Crystal & Symmetry & System & Functional & Result \\
\hline
YAlB₂O₆ & R-3, #148 & - & mBEEF & theoretical lowest direct bandgap 6.359 eV \\
Sr₂CaCoS₆ & P2₁/c, #14 & spins alternating (001) planes & r2SCAN meta-GGA & theoretical band gap 0.27 eV \\
H₄MnO₂F₂ & C2/m, #12 & on the lattice of H4CuO2F2 & HSE06 hybrid DFT & largest local spin magnetic moment μ_spin 4.130 Bohr magnetons; median optical transition energy E_med 16.87 eV \\
NbRu2Ni3Al4 & P4mm & - & SevenNet-0 (machine-learned potential) & formation energy per atom -0.66 eV atom⁻¹ \\
PtCu₃ & Pmm2, #25 & -3% uniaxial strain along [010] & DFT (PBEsol) & first-shell Cu bond distance (max.) 2.802 angstrom; average strain perpendicular to the loading direction 0.945 % \\
RbGaHf₂O₆ & P4/mmm, #123 & at 7.5 GPa & DFT (PBEsol) & theoretical band gap 1.72 eV \\
MnAuCoGe & F-43m, #216 & on the lattice of MnRhCoGe & PBEsol+DMFT & largest lasting magnetic moment of any d shell in the paramagnetic regime 3.439 Bohr magnetons; largest instantaneous d-shell magnetic moment 3.594 Bohr magnetons \\
Tl6WO12 & R-3 & on the lattice of La6WO12 & HSE06 hybrid DFT & average distance from each atom to its closest neighbor 2.041 angstrom; average nearest-neighbor distance at the 7-coordinate Tl site 2.495 angstrom \\